DFT results

Si(100)-(2×1), with one OH and one H on each dimer, and every OH on the same side of the row, after 3.4 exchanges per nm² of OH for Cl, one impact of a neutral 25 eV Ar atom, incidence: normal, impact parameters: 1.39 Å (Cl, 1.9 Å above origin) and 1.74 Å (Si, 0.1 Å below origin), slab temperature: 0 K, depth origin: topmost host atom, positive downward by r²SCAN molecular dynamics (remark: one trajectory, not a mean) => E_kin,slab(t = 40.7 fs) 7.06 eV, E_kin,slab(t = 89.3 fs) 4.63 eV, E_kin,slab(t = 242.2 fs) 5.96 eV, E_kin,slab(t = 384.9 fs) 6.70 eV, E_kin,slab(t = 521.5 fs) 5.59 eV
bare W(110) surface, one impact of a neutral 25 eV Xe atom, at normal incidence, aiming point 0.1 Å from the highest W atom, line of incidence 0.10 Å from surface W and 1.48 Å from W at a depth of 2.1 Å, substrate at 0 K, depths relative to the highest substrate atom, positive into the substrate by r²SCAN molecular dynamics (remark: one trajectory, not a mean) => E_kin,slab(t = 1.3 fs) 0.00 eV, E_kin,slab(t = 11.6 fs) 0.00 eV, E_kin,slab(t = 22.3 fs) 0.00 eV, E_kin,slab(t = 33 fs) 0.00 eV, E_kin,slab(t = 44.1 fs) 0.12 eV, E_kin,slab(t = 54.9 fs) 6.37 eV
SiO2 α-cristobalite (101) surface with 4.9 Si–H/nm², one impact of a neutral 25 eV Ar atom, incidence: normal, impact parameters: 0.66 Å (H, 0.8 Å above origin) and 1.16 Å (Si, 0.5 Å below origin), slab temperature: 0 K, depth origin: topmost host atom, positive downward by r²SCAN molecular dynamics (remark: the total energy wasn't well conserved; one trajectory, not a mean) => E_kin,slab(t = 1.2 fs) 0.00 eV, E_kin,slab(t = 7.1 fs) 0.00 eV, E_kin,slab(t = 13 fs) 0.04 eV, E_kin,slab(t = 19 fs) 0.50 eV, E_kin,slab(t = 26.1 fs) 2.93 eV, E_kin,slab(t = 33.5 fs) 3.54 eV
Si–H- and NH-bearing β-Si3N4(0001) (6.0 and 6.0 per nm² respectively), one impact of a neutral 25 eV Ar atom, normal incidence, aim point 0.1 Å from the highest-lying Si, line–atom distances 0.90 Å (H, 1.0 Å above top) and 0.10 Å (Si, 0.1 Å below top), 0 K slab, depth = distance below the highest host atom, negative when above by r²SCAN molecular dynamics (remark: one trajectory, not a mean) => E_kin,slab(t = 55.2 fs) 6.76 eV, E_kin,slab(t = 72.6 fs) 5.24 eV, E_kin,slab(t = 89.8 fs) 6.57 eV, E_kin,slab(t = 130.2 fs) 7.85 eV, E_kin,slab(t = 210.8 fs) 5.03 eV
initially bare monoclinic HfO2(-111), after adding 5.3 HF per nm², one impact of a neutral 25 eV Ar atom, normal incidence, impact parameters 1.68 Å to H (0.8 Å deep) and 1.51 Å to O (1.7 Å deep), slab at 0 K, depth measured from the topmost host atom, positive inward by r²SCAN molecular dynamics (remark: the total energy wasn't well conserved; one trajectory, not a mean) => E_kin,slab(t = 134.7 fs) 4.87 eV, E_kin,slab(t = 296.7 fs) 4.96 eV
slab of Si0.5Ge0.5(100)-(2×1) with one Cl at each end of every surface dimer, one impact of a neutral 25 eV Kr atom, impinging normally, impact parameters 0.53 Å (Cl, 2.0 Å above the top) and 1.22 Å (Ge, at the top), slab 0 K, depth below the host's uppermost atom, negative if above by r²SCAN molecular dynamics (remark: one trajectory, not a mean) => E_kin,slab(t = 61.5 fs) 15.86 eV, E_kin,slab(t = 82.9 fs) 12.07 eV, E_kin,slab(t = 187 fs) 7.50 eV, E_kin,slab(t = 313 fs) 6.56 eV, E_kin,slab(t = 397 fs) 6.05 eV, E_kin,slab(t = 523 fs) 5.33 eV
single layer of WS2, one impact of a neutral 15 eV Ar atom, normal incidence, aimed 0.1 Å from the highest W atom, path passing 1.77 Å from one top S and 1.80 Å from another, slab at 0 K, depth below the host's highest atom (negative above) by r²SCAN molecular dynamics (remark: one trajectory, not a mean) => E_kin,slab(t = 1.3 fs) 0.00 eV, E_kin,slab(t = 8.9 fs) 0.00 eV, E_kin,slab(t = 16.7 fs) 0.02 eV, E_kin,slab(t = 25.2 fs) 0.31 eV, E_kin,slab(t = 31.6 fs) 1.36 eV, E_kin,slab(t = 50.4 fs) 3.06 eV
freestanding 1LG, one impact of a neutral 15 eV Ar atom, incidence: normal, aim offset: 0.1 Å from center of widest top-layer gap, impact parameters: 1.32 Å (C, top) and 1.36 Å (C, top), slab: 0 K, depth origin: highest host atom (negative = above) by r²SCAN molecular dynamics (remark: one trajectory, not a mean) => E_kin,slab(t = 1.3 fs) 0.00 eV, E_kin,slab(t = 9 fs) 0.00 eV, E_kin,slab(t = 16.9 fs) 0.15 eV, E_kin,slab(t = 27.4 fs) 3.15 eV, E_kin,slab(t = 32.5 fs) 5.85 eV, E_kin,slab(t = 63.7 fs) 6.68 eV
GaN(0001) with an Cl to top-Ga ratio of 3:4, one impact of a neutral 25 eV Ar atom, incidence angle 0° from the normal, aiming point displaced 0.1 Å from the centre of the widest gap between the outermost atoms, closest approach of the incident line 0.89 Å to Ga 0.1 Å down and 0.96 Å to N 0.7 Å down from the top, substrate temperature 0 K, depths taken below the uppermost host atom, with negative values above it by r²SCAN molecular dynamics (remark: one trajectory, not a mean) => E_kin,slab(t = 237 fs) 10.87 eV, E_kin,slab(t = 278.4 fs) 8.35 eV
bare TiN(100) slab, one impact of a neutral 50 eV Ar atom, impinging along the normal 0.1 Å from the top atom (N), path 0.10 Å from N at the top and 0.10 Å from Ti sunk 2.2 Å below the top, 0 K substrate, depth positive below the host's top atom, negative above by r²SCAN molecular dynamics (remark: one trajectory, not a mean) => E_kin,slab(t = 26.3 fs) 9.44 eV, E_kin,slab(t = 48.5 fs) 17.19 eV, E_kin,slab(t = 112.3 fs) 18.26 eV, E_kin,slab(t = 143.1 fs) 15.84 eV, E_kin,slab(t = 167.1 fs) 17.73 eV, E_kin,slab(t = 191.2 fs) 13.43 eV
bare Cu(111), one impact of a neutral 50 eV Ar atom, incident at 55° from the normal, on a line that passes 1.03 Å from Cu at the top and 1.82 Å from Cu at the top, slab at 0 K, depths below the host's highest atom, negative above it by r²SCAN molecular dynamics (remark: one trajectory, not a mean) => E_kin,slab(t = 0.8 fs) 0.00 eV, E_kin,slab(t = 5 fs) 0.00 eV, E_kin,slab(t = 9.2 fs) 0.00 eV, E_kin,slab(t = 13.4 fs) 0.00 eV, E_kin,slab(t = 17.6 fs) 0.00 eV, E_kin,slab(t = 21.8 fs) 0.01 eV
single layer of MoS2, one impact of a neutral 25 eV Xe atom, normal incidence, aimed 0.1 Å from the highest Mo atom, path passing 1.77 Å from one top S and 1.80 Å from another, slab at 0 K, depth below the host's highest atom (negative above) by r²SCAN molecular dynamics (remark: one trajectory, not a mean) => E_kin,slab(t = 683.1 fs) 6.50 eV